Task: estimate the r2SCAN+D4 result for Ga<sub>6</sub>TeSe<sub>2</sub>S<sub>3</sub> (space group P3m1, #156).
Answer: formation energy -0.66 eV/atom

Q: What does PBEsol give for low-temperature monoclinic BaBiO3 (space group P21/c) (+2.4% shear strain between [010] and [100])?
A: The mean distance to the nearest neighbour is 2.258 Å, the shortest distance from O to its first shell of neighbours is 2.126 Å and the longest distance from O to its first shell of neighbours is 2.309 Å.

Task: estimate the mTASK result for AgMn<sub>2</sub>GaSe<sub>4</sub> (space group I-42m, #121) (remark: not the ground state).
Answer: magnetic moment 1.25 μB/atom

Task: estimate the PET-MAD-S 1.6 (machine-learned potential) result for CdBe<sub>2</sub>S<sub>3</sub> (space group Cc, #9).
Answer: volume 17.4 Å³/atom

Task: estimate the LDA result for Na<sub>2</sub>ZnSnSe<sub>4</sub> (space group I-42m, #121) (at 4 GPa).
Answer: calculated band gap 1.38 eV

Q: What does r2SCAN give for PuIn<sub>2</sub> (space group Cmmm, #65) (remark: not the ground state; doubtful: it relaxed to a cell whose proportions differ from the given one's by over 8%)?
A: The density of states within about 0.4 eV of the Fermi level is 1.278 states/eV per atom and the largest spin moment on one atom is 5.334 μB.

Q: What does PBEsol give for CsRb<sub>2</sub>CoO<sub>4</sub> (space group I-4m2, #119) (remark: doubtful)?
A: The electron effective mass is 2.68 m_e.

Task: estimate the AM05 result for TaTiRu<sub>2</sub> (space group Pmma, #51).
Answer: calculated band gap 0.00 eV

Task: estimate the LDA result for NiO (nickel oxide) (space group Fm-3m, #225) (+0.8% biaxial strain in the (001) plane) (remark: not the ground state; doubtful).
Answer: energy relative to the unstrained cell 1.339 meV/atom and mean in-plane stress, positive in tension 2.888 GPa

Q: What does PBEsol+DMFT give for MnCo2Ge (space group Fm-3m)?
A: The largest lasting moment of a d shell in the paramagnet is 3.406 μB and the largest instantaneous moment of a d shell is 3.585 μB.

Task: estimate the PET-OMat-S (machine-learned potential) result for Ba<sub>2</sub>MnN<sub>3</sub> (space group P-1, #2).
Answer: lowest optical phonon at the zone centre (negative if imaginary) 71.79 cm⁻¹

Q: What does HSE06 give for Cu<sub>2</sub>Al<sub>3</sub> (space group P-3m1, #164) (+0.8% biaxial strain in the (10-10) plane)?
A: The density of states within about 0.2 eV of the Fermi level is 0.190 states/eV per atom.